Simulation summary

When the transition state of the gas-phase ligand exchange Rh(C2H4)2(acac) + GeH4 → RhH(C2H4)2 + GeH3OC(CH3)(CHC(CH3)(O)) (singlet path, step 2 of 2; acac: acetylacetonate) is calculated with ωB97X-D3(BJ), the Rh-O distance (bond that the reaction breaks) is 2.21 Å, the Rh-O Mayer bond order (bond that the reaction breaks) is 0.38, the Ge-H distance (bond that the reaction breaks) is 2.80 Å, the Ge-H Mayer bond order (bond that the reaction breaks) is 0.04, the Rh-H distance (bond that the reaction forms) is 1.56 Å and the Rh-H Mayer bond order (bond that the reaction forms) is 0.87. We ran ωB97X-D3(BJ) on an intermediate of the gas-phase ligand exchange Rh(acac)(cod) + AlCl3 → Rh(cod)Cl + Al(acac)Cl2 (singlet, with both the old and the new bonds; acac: acetylacetonate, cod: 1,5-cyclooctadiene) and found that its Rh-O distance (bond that the reaction breaks) is 2.18 Å, its Rh-O Mayer bond order (bond that the reaction breaks) is 0.11, its Al-Cl distance (bond that the reaction breaks) is 2.40 Å, its Al-Cl Mayer bond order (bond that the reaction breaks) is 0.50, its Rh-Cl distance (bond that the reaction forms) is 2.36 Å and its Rh-Cl Mayer bond order (bond that the reaction forms) is 0.64. When the product complex of the gas-phase protolysis Rh(acac)(cod) + HN(CH3)2 → Rh(N(CH3)2)(cod) + Hacac (singlet; Hacac: acetylacetone (enol), acac: acetylacetonate, cod: 1,5-cyclooctadiene) is calculated with ωB97X-D3(BJ), the Rh-O distance (bond that the reaction breaks) is 2.20 Å, the Rh-O Mayer bond order (bond that the reaction breaks) is 0.15, the H-N distance (bond that the reaction breaks) is 4.05 Å, the H-N Mayer bond order (bond that the reaction breaks) is 0.00, the Rh-N distance (bond that the reaction forms) is 2.02 Å and the Rh-N Mayer bond order (bond that the reaction forms) is 0.58. When the transition state of the gas-phase ligand exchange Rh(C2H4)2(acac) + AlCl3 → Rh(C2H4)2Cl + Al(acac)Cl2 (singlet path, step 2 of 2; acac: acetylacetonate) is calculated with ωB97X-D3(BJ), the Rh-O distance (bond that the reaction breaks) is 2.26 Å, the Rh-O Mayer bond order (bond that the reaction breaks) is 0.12, the Al-Cl distance (bond that the reaction breaks) is 3.98 Å, the Al-Cl Mayer bond order (bond that the reaction breaks) is 0.00, the Rh-Cl distance (bond that the reaction forms) is 2.32 Å and the Rh-Cl Mayer bond order (bond that the reaction forms) is 0.79. We ran ωB97X-D3(BJ) on the transition state of the gas-phase protolysis Rh(C2H4)2(acac) + HBr → Rh(C2H4)2Br + Hacac (singlet path; Hacac: acetylacetone (enol), acac: acetylacetonate) and found that its Rh-O distance (breaking bond) is 2.10 Å, its Rh-O Mayer bond order (breaking bond) is 0.55, its H-Br distance (breaking bond) is 1.70 Å, its H-Br Mayer bond order (breaking bond) is 0.55, its Rh-Br distance (forming bond) is 3.04 Å and its Rh-Br Mayer bond order (forming bond) is 0.26. When the gas-phase reaction Rh(CH3O)F5 + CH3OH → Rh(CH3O)2F4 + HF is calculated with ωB97X-D3(BJ), the Rh-O distance (new bond in the first product) is 1.94 Å, the Rh-O Mayer bond order (new bond in the first product) is 0.68, the Hirshfeld charge on the Rh in the first product is 0.76 e, the H-F distance (new bond in the second product) is 0.93 Å and the H-F Mayer bond order (new bond in the second product) is 0.97.